DFT results

We ran r2SCAN+rVV10 on the etch step (*Si)SiF3 + HCl(g) → *SiH + SiClF3(g) (HCl breaking the last Si-Si back bond; once the site has reacted with 2 F2) on Si(111), with one F on each top Si atom (1.15 nm² cell) (remark: not checked against measurements; an adsorbed atom starts beneath the surface) and found that its E_ads of the reactant (negative if bound) is -0.12 eV and its net energy change from separated reactants to separated products at the best site located is -1.33 eV.